CAsOF7 (P-1)
functional: the Bethe-Salpeter equation for an X-ray absorption spectrum (on r2SCAN's bands)
Bethe–Salpeter C 1s photoabsorption cross section at the lowest-energy peak: 9.90 Mb

CO2 (R-3m)
functional: the Bethe-Salpeter equation for an X-ray absorption spectrum (on r2SCAN's bands)
Bethe–Salpeter C 1s photoabsorption cross section at the lowest-energy peak: 17.6 Mb